{"compound": "a Si dangling bond (backed by three O) with added H near the interface of SiO2 on Si(111)", "system": "4.8 Å into the amorphous SiO2 from interface 2", "method": "HSE06", "remark": "one site in one model; shallow levels aren't counted; a lower structure may be missing", "thermodynamically stable charge state across the entire band gap of Si [e]": 0.00}